Computed values

Ce2NpTaN6 (space group P21/c); r²SCAN; calculated total gap width in the non-metallic spin channel 1.41 eV
Rb2TiW3O12 (space group C2); r2SCAN + SOC; electronic band gap at the r2SCAN+SOC level 3.22 eV
Tl2Cu2AuBr6 (space group P-1); r2SCAN+rVV10; V/N 27 Å3/atom
CeCdV2O8 (space group I-4m2); r²SCAN; E_hull 0.0 meV per atom; cohesion energy 5.76 eV/atom; theoretical density 4.95 g cm⁻³
Ta3AlC (space group Cmcm); r²SCAN; ε′(633 nm) 3.4; Im(ε) at 633 nm 21
LaHfZn2 (space group P4/mmm); r²SCAN; resistivity–mean free path product along the worst axis 32.7 ×10⁻¹⁶ Ω m²
ZrPd8Al2 (space group Immm); r²SCAN; abs(CQ) for Al 3.85 MHz; highest NQR transition frequency for Al 1.07 MHz
Zr4Rh12P (space group Im-3m); r²SCAN; ε′(633 nm) 16; Im(ε) at 633 nm 27